benzaldehyde adsorbed on Si(100)-(2×1), with one OH and one H on each dimer, and every OH on the same side of the row, coverage 0.85 per nm², reacted: its O on 1 Si, 1 of its C on 1 Si, inserted into a surface bond, and in the surface 1 Si-Si bond opened; r2SCAN+rVV10 (remark: not checked against measurements; other products may be lower); reactive adsorption energy from the gas (negative if exothermic) -1.78 eV
SiCl2 adsorbate on the (101) surface of α-cristobalite SiO2 with a single silanol coverage of 4.9 per nm², coverage 0.61 per nm², reacted: SiOHCl2 (with OH from the surface, on Si); rev-vdW-DF2//r2SCAN+rVV10 (remark: the same calculation in r2SCAN+rVV10 missed its lab check; other products may be lower); reactive adsorption energy from the gas (negative if exothermic) -1.60 eV
SiH2 adsorbed on bare Rh(111), coverage 1.01 per nm², reacted: split into SiH (on Rh) and H (on Rh), 1 Si-H bond opened; vdW-DF2 (remark: the same calculation in r2SCAN+rVV10 missed its lab check; other products may be lower); reactive adsorption energy from the gas (negative if exothermic) -3.73 eV
hexafluoroacetylacetone (enol) adsorbed on fluorinated monoclinic HfO2(001), with 7.6 bridging F per nm², coverage 0.95 per nm², reacted: split into C5HO2F6 (on Hf) and H (on O), 1 O-H bond opened; RPBE-D3//r2SCAN+rVV10 (remark: not checked against measurements; one of several forms of this termination; the surface is metastable, as it has a lower form; other products may be lower); reactive adsorption energy from the gas (negative if exothermic) -0.71 eV